Calculations on H2 adsorbed on Al-terminated γ-TiAl(110) precovered with 17.5 Al per nm² (supercell area of 1.37 nm²) with rev-vdW-DF2 (remark: an adsorbed state may be short-lived) yield a H–H bond distance in the adsorbate of 0.75 Å.
Calculations on monoclinic (P21/c) HfO2 with Ca on 3.12% of the cation sites and W on 3.12% of the cation sites (stress-free, one quasi-random Hf30CaWO64 cell) with GGA-PBEsol (remark: not checked against measurements) yield a min(apc, bpc, cpc) of 5.102 Å, an intermediate pseudo-cubic cell parameter of 5.180 Å and a pseudocubic long-axis length of 5.269 Å.
Calculations on antipolar orthorhombic (Pbca) ZrO₂ doped with 6.25 cat.% Ga, charge-compensated by oxygen vacancies on 1.56% of the O sites (on a (001) polar-phase template at -2% epitaxial strain, in its own energetically favored orientation, one Zr₃₀Ga₂O₆₃ quasirandom configuration) with r²SCAN (remark: not checked against measurements) yield a min(apc, bpc, cpc) of 4.960 Å, an intermediate pseudo-cubic cell parameter of 5.175 Å and a pseudocubic long-axis length of 5.256 Å.
Calculations on lone strontium adatom on suspended monolayer 1H-MoSe₂ with a molybdenum monovacancy (at the lowest-energy site) with r2SCAN+rVV10 yield a distance from the sheet's mid-plane of 0.01 Å, a net Bader charge of Sr of 1.32 e, a Hirshfeld magnetic moment of Sr of 0.07 Bohr magnetons, a total spin moment of the cell of 2 Bohr magnetons, a minimum Sr–Se distance of 2.85 Å and a minimum Sr–Mo distance of 3.47 Å.
Calculations on the Pt solute atom at the (111) surface of copper (Cu) (Fm-3m) (Pt adatom attached to the close-packed B-type step (triangular microfacet) of unreconstructed vicinal (332), terrace width 11.7 Å, one Pt per 7.6 Å of step) with GGA-PBEsol (remark: converged only to about 0.04 eV) yield a change in work function (Φ − Φ_clean) of 0.14 eV.
With HSE, we obtain for tungsten incorporated on the gallium sublattice in beta-gallia (C2/m) (charge +1, spin 1, on the Ga site with 6 O at a mean 2.00 Å, about C1 symmetry, nucleus: Ga with 4 O at 1.83 to 1.85 Å, 3.38 Å from the atom with the most spin) (remark: the isotropic part lacks core polarization) a Fermi contact term for ⁶⁹Ga of 36.4 MHz and a ⁶⁹Ga anisotropic hyperfine parameter b (A∥ = a + 2b) of 1.42 MHz.
With transition-state theory on r2SCAN+rVV10, we obtain for the reaction Si-H* + SiH3(NiPr2) → Si-NiPr2* + SiH4 (ligand's swap with surface hydrogen) on dimerized silicon (100)-(2×1) with one Si–H bond per dimer atom (cell area 1.18 nm²) (remark: not checked against measurements; a higher saddle may lie on the way) a log10 k for the surface reaction of the adsorbed reactant (k in s⁻¹, 100 °C) of -10.0, a log10 k for the surface reaction of the adsorbed reactant (k in s⁻¹, 200 °C) of -5.3, a log10 k for the surface reaction of the adsorbed reactant (k in s⁻¹, 300 °C) of -2.2 and a log10 k for the surface reaction of the adsorbed reactant (k in s⁻¹, 400 °C) of -0.1.
Calculations on the reaction of the NH₂O⁻ ion with Ge(SiH₃)₃-H (a cluster model of SiGe) in water that breaks the Ge-H bond (with 3 extra explicit water molecules and 1 M etchant, via an associative route) with PBE0-D3(BJ)/SMD//B3LYP-D4 (remark: this method missed its lab check) yield a Gibbs free energy of association of the separated reactants into the reactant complex at 25 °C of 31.8 kJ mol⁻¹, an activation free energy from the separated reactants to the first transition state (Ge–O bond formation) at 25 °C of 90.9 kJ mol⁻¹, a Gibbs free energy of the intermediate (adduct) relative to the separated reactants at 25 °C of 83.6 kJ mol⁻¹, a Gibbs energy change from the separated reactants to transition state 2 (Ge–H bond scission accompanied by hydrogen transfer) at 25 °C of 126.3 kJ mol⁻¹ and a Gibbs free energy of the product complex relative to the separated reactants at 25 °C of 54.6 kJ mol⁻¹.
With HSE, we obtain for a complex of sulfur incorporated on the nitrogen sublattice and the aluminum vacancy in wurtzite aluminum nitride (charge +1, spin 3/2, about Cs symmetry, nucleus: S with 3 Al at 2.26 to 2.30 Å, part of the defect, 2.93 Å from the atom with the most spin) (remark: the ground state is unsure) a CQ(³³S) of -3.85 MHz, a η of 0.01, a spin density integrated over the atom's Voronoi cell of 0.152 electrons, a Ns↑ − Ns↓ in the atom's PAW sphere of 0.021 electrons, a p-orbital spin population in the atom's PAW sphere of 0.096 electrons and a d contribution to the site's PAW-sphere spin magnetisation of 0.005 electrons.
With PBEsol on r2SCAN geometries, we obtain for cadmium impurity atoms dissolved in molybdenum phosphide (MoP) (P-6m2) (element-rich limits at μi = μi(pure element) or where a vacancy formation energy reaches zero, other compounds neglected) (remark: not checked against measurements) an activation energy for interstitial diffusion at equilibrium under Mo-rich conditions, referenced to the most stable site of 6.63 eV and an activation energy for interstitial diffusion at equilibrium under P-rich conditions, referenced to the most stable site of 6.78 eV.
Calculations on randomly distributed Nb_W substitutional defects in tungsten (W) (Im-3m) (defect-to-lattice-site ratio 6.0:100) with LDA on PBEsol geometries yield a N(EF) of 0.41 states/(eV atom).
With r²SCAN, we obtain for AlAs (F-43m) with Be on 3.12% of the Al sites (6.8×10²⁰ cm⁻³) (periodic array of neutral dopants, at the undoped r2SCAN lattice, no spin-orbit coupling) (remark: not checked against measurements) an EV(doped) − EV(undoped) with the host cores aligned of 0.083 eV, a Bloch spectral weight of the VB edge of 99 %, an atom-projected weight of Be at the valence band edge EV of 0.9 %, a doping-induced conduction band edge shift (aligned at the host cores) of 0.067 eV, a band-unfolding weight of the CBM state of 100 % and a CBM weight on Be of 0.9 %.
Calculations on gaseous RhCp(CO)(SMe2) (name: carbonyl(cyclopentadienyl)(dimethyl sulfide)rhodium) with G0W0@ωB97X-D3(BJ)//ωB97X-D3(BJ) (remark: not checked against measurements) yield a negative of the energy of occupied level 1 relative to vacuum, counted from the highest, degenerate levels grouped of 6.6 eV, a negative of the energy of occupied level 2 relative to vacuum, counted from the highest, degenerate levels grouped of 7.4 eV, a negative of the energy of occupied level 3 relative to vacuum, counted from the highest, degenerate levels grouped of 8.2 eV, a negative of the energy of occupied level 4 relative to vacuum, counted from the highest, degenerate levels grouped of 8.7 eV, a negative of the energy of occupied level 5 relative to vacuum, counted from the highest, degenerate levels grouped of 8.9 eV and a negative of the energy of occupied level 6 relative to vacuum, counted from the highest, degenerate levels grouped of 9.8 eV.
Calculations on AlH(CH₃) on Al-terminated Al₃Ta(110) with 8.6 Cl atoms per nm² preadsorbed (supercell area of 1.4 nm²) with rev-vdW-DF2 (remark: the surface itself rearranges; the layer rearranges into a lower form than its reference; an adsorbed state may be short-lived; the layer has a lower arrangement that the search missed; may include a further rebuilding of the surface) yield a minimum Al-Al bond length between adsorbate and surface of 2.65 Å, a shortest Al-Ta distance (adsorbate Al, surface Ta) of 2.87 Å, a shortest H-Al distance (adsorbate H, surface Al) of 1.66 Å, an Al–C bond length in the adsorbate of 1.97 Å, a C–H bond length in the adsorbate of 1.10 Å and an Al–H bond length in the adsorbate of 1.78 Å.
With detailed balance with unit sticking on optB88-vdW//rev-vdW-DF2, we obtain for Al(C₂H₅)₂Cl adsorbed on the (100) facet of NiAl with Al as the terminating layer (remark: the same calculation in rev-vdW-DF2 missed its lab check on binding energies; some starts fell apart, so it may be short-lived) a lg(k_des/s⁻¹) at T = 200 °C of -4.5, a lg(k_des/s⁻¹) at T = 300 °C of -0.7 and a lg(k_des/s⁻¹) at T = 400 °C of 2.0.
Calculations on single hydrogen atom at an oxygen vacancy site in amorphous In-Ga-Mg oxide, cation ratio In:Ga:Mg = 1:1:1 (site-averaged) with DD-PBE0 (remark: a learned potential made the glass; not checked against measurements; some of its traps are shallow in r2SCAN, and may ionise in a larger cell) yield a (−/+) transition level below the conduction band of 0.18 eV and a depth of the ε(+1/-1) transition level below the CBM, after any downhill hop at each charge of 0.06 eV.
With harmonic transition-state theory on r2SCAN+rVV10//rev-vdW-DF2, we obtain for H transfer to the surface (SiH₃N(CH₃)₂* → SiH₂N(CH₃)₂* + H*) on the Si-terminated (112) slab of tetragonal WSi₂ with a preadsorbed F layer of 14.5 atoms nm⁻² (supercell area of 1.24 nm²) (remark: the same calculation in rev-vdW-DF2 missed its lab check on clean surfaces' barriers; the surface itself rearranges; the layer rearranges into a higher form than its reference, and a lower one may exist; the layer has a lower arrangement that the search missed; may include a further rebuilding of the surface; may be too fast, as any rise to the separated fragments isn't counted) a log10(k1/s⁻¹), forward step, T = 200 °C of 3.7, a log10(k1/s⁻¹), forward step, T = 300 °C of 5.3 and a log10(k1/s⁻¹), forward step, T = 400 °C of 6.4.
Calculations on interstitial O in MgO (Fm-3m) (net spin 0 μB at charge 0 and 1 μB at charge -1) with HISS (remark: a lower electronic state was found; one charge is never the lowest (negative U); from an extrapolated curve; such barriers missed their lab check, and real ones can be far lower) yield an activation barrier for capture of an electron at charge 0, Marcus model of 0.28 eV and a Marcus barrier height for hole trapping at the defect with charge -1 of 0.22 eV.
With LAK on r2SCAN geometries, we obtain for an O atom (bonded to 3 Ga; 3.49 Å from the defect) at an O vacancy (charge +2; the missing O was bonded to 2 Ga and 2 Zn; nearest metals Ga at 2.1 Å, Zn at 2.2 Å, Ga at 2.4 Å, Ga at 3.5 Å and Zn at 3.5 Å) in amorphous Ga-Zn-O with Ga:Zn = 2:1 (remark: such values missed their lab check; a learned potential made the glass; includes a lasting rearrangement of the glass) a C_Q (e²qQ/h) of ¹⁷O of 4.33 MHz.
Calculations on a Zn atom (bonded to 3 O; to 4 O without the defect; 2.35 Å from the defect) at an O vacancy holding one H (charge +1; as H on metal; the missing O was bonded to 1 Ga and 3 Zn; nearest metals Ga at 1.8 Å, Zn at 2.0 Å, Zn at 2.3 Å, Zn at 3.1 Å and Ga at 3.4 Å) in amorphous Ga-Zn-O with Ga:Zn = 1:2 with LAK on r2SCAN geometries (remark: such values missed their lab check; a learned potential made the glass; includes a lasting rearrangement of the glass) yield a C_Q (e²qQ/h) of ⁶⁷Zn of 49.6 MHz.
With HSE, we obtain for hafnium incorporated on the gallium sublattice in GaAlSb₂ (P-4m2) (ordered alloy) (remark: this method missed its lab check) a q_max (stable charge states) of 1 e and a lowest stable net charge of 0.00 e.
Calculations on the reaction of F⁻ with SiH₃-SiH₃ in water breaking the Si-Si bond (cluster model of Si) (with 6 extra explicit water molecules and 1 M etchant, via an associative route) with ωB97M-V/SMD//B3LYP-D4 (remark: this method missed its lab check; rough, as its top isn't a saddle) yield a largest free energy barrier at 25 °C measured from the reactants or any preceding minimum of 80.4 kJ mol⁻¹, a log10(k_Eyring/s⁻¹) per bond at 25 °C with 1 mol/L etchant of -1.3 and a common logarithm of the per-bond second-order rate constant k2 in L mol⁻¹ s⁻¹ (Eyring theory, 25 °C, infinite dilution) of -1.3.
With LAK on r2SCAN geometries, we obtain for heavily Hf-doped α-Ga₂O₃ (R-3c), [Hf] = 6.5×10²⁰ cm⁻³ (1.56% of Ga sites) (non-SOC calculation, ordered array of neutral impurities, host at its undoped r2SCAN lattice constants) (remark: not checked against measurements) a Fermi energy measured from the bottom of the conduction band of 0.852 eV.
Calculations on vacancy-mediated hafnium diffusion in zirconium monocarbide (ZrC) (Fm-3m) (on the Zr sublattice, in a pair with one Zr vacancy) with r²SCAN yield a net Bader charge of the Hf atom in the transition state of 1.46 e, a transition-state hafnium magnetic moment of 0 Bohr magnetons, a relaxation volume at the saddle point of 4.1 Å^3 and a nearest hafnium-carbon distance at the transition state of 1.96 Å.
With ωB97M-V//ωB97X-D3(BJ), we obtain for the protonolysis reaction YCl₃(g) + HI(g) → YCl₂I(g) + HCl(g) (remark: this method missed its lab check on transition metals' reaction enthalpies) an enthalpy change of the reaction at 298 K of 9.4 kJ mol⁻¹, a ΔG_rxn (100 °C, 1 bar) of 7.4 kJ mol⁻¹, a ΔG_rxn (200 °C, 1 bar) of 7.0 kJ mol⁻¹, a ΔG_rxn (300 °C, 1 bar) of 6.6 kJ mol⁻¹ and a ΔG_rxn (400 °C, 1 bar) of 6.3 kJ mol⁻¹.
Calculations on N on O's site next to a vacancy of Al in theta-Al2O3 (C2/m) (charge 0, spin 1, on the Al site with 4 O at a mean 1.77 Å and the O site with 3 Al at a mean 1.83 Å, about Cs symmetry, nucleus: Al with 6 O at 1.84 to 2.02 Å, 2.64 Å from the atom with the most spin, mean of 2 alike) with PBEsol on HSE06 geometries yield a ²⁷Al CQ of 3.65 MHz and a spin density integrated over the atom's Voronoi cell of 0.017 electrons.
Calculations on the reaction Ba(py)2* + 2 F* → Ba vacancy + BaF2(py)2(g) (py = pyridine) at a top Ba atom (originally bonded to 7 F) on BaF2(111) (1.48 nm² cell) with rev-vdW-DF2//r2SCAN+rVV10 (remark: not checked against measurements; a state may be metastable) yield an energy cost of releasing the etch product from the surface into the gas phase of 5.04 eV.
With r²SCAN, we obtain for an In atom (neighbours O at 2.05, 2.22, 2.29, 2.36, 2.42 and 2.51 Å; nearest metal Zn at 3.04 Å; 2.57 Å from the defect) with the most spin in its sphere at an O vacancy holding one H (charge 0; as H on metal; the missing O was bonded to 4 In; nearest metals In at 2.1 Å, In at 2.1 Å, In at 2.1 Å, In at 2.6 Å and In at 2.9 Å) in amorphous In-Ga-Zn oxide (In:Ga:Zn = 3:2:1) (remark: not checked against measurements; a learned potential made the glass; it may ionize in a larger cell; this method's Ga and In couplings were 30 to 70% too small in two measured radicals; the isotropic part lacks core polarization; this form is never the stable one in HSE06) an a_iso(¹¹⁵In) of 2755 MHz, a principal ¹¹⁵In hyperfine coupling constant of least magnitude of 2697 MHz, a principal hyperfine parameter Aii of ¹¹⁵In (second largest in magnitude) of 2697 MHz and a largest-magnitude principal value of the ¹¹⁵In hyperfine tensor of 2872 MHz.
Calculations on the reaction Si-O + H2 → Si-H + H-O of one molecule with one Si-O bond in amorphous Al2SiO5 (at one 1.64 Å bond picked as typical, with the attacked Si bonded to 4 O, and the leaving O to 1 Si and 2 Al at angles of 128° and 132° to the bond, in the product) with r2SCAN+rVV10 (remark: a learned potential made the glass; other bonds change too) yield a net Bader charge of the silicon atom under attack of 3.07 e, a Bader charge q(O) of the leaving atom of -1.52 e, a QTAIM charge of the molecule's attacking H atom of -0.64 e and a QTAIM charge of the transferred H atom of 0.66 e.
Calculations on rhodium interstitial in amorphous MgAl₂O₄ (charge state -1, EF at midgap, averaged over the lowest-energy site of each cell) with DD-PBE0 on r2SCAN geometries (remark: not checked against measurements; a learned potential made the glass) yield an insertion energy relative to an isolated Rh atom of 0.22 eV.
Calculations on La on Al's site in Ga3AlP4 (P-43m) (an ordered alloy, in the growth that favours it most, with chemical potentials relative to the elements of -2.62 eV for La and -0.49 eV for Al) with r2SCAN with HSE06 band edges (remark: not converged with the cell's size; not checked against measurements) yield a defect formation energy of the +1 charge state for EF at the valence band edge of 2.97 eV, a defect formation energy of the 0 charge state for EF at the valence band edge of 3.17 eV and a formation energy for EF in the middle of the band gap of 3.17 eV.
Calculations on interstitial H near the interface of nitrided SiO2 on Si(110) (9.4 Å into the Si from interface 1, bonded to 2 Si at charge +1, bonded to 1 Si at charge -1) with HSE (remark: one site in one model; a metastable level; its depth differs with its charge; this method missed its lab check; includes rebonding) yield a vertical CTL (-1 → 0) referenced to the Si VBM of 0.32 eV, an E_rel (q: -1 → 0, after the vertical transition) of 0.37 eV and a 1D configuration coordinate offset ΔQ, charge states 0/-1 of 5.4 amu^½ Å.